Compound; Space group; Functional; Remark; Mixing energy relative to BaMg2S3 and BaMg2Te3 in the Immm structure [meV atom⁻¹]
BaMg2TeS2; Immm; rVV10+SOC; doubtful: it includes the strain energy of another functional's geometry; 12.78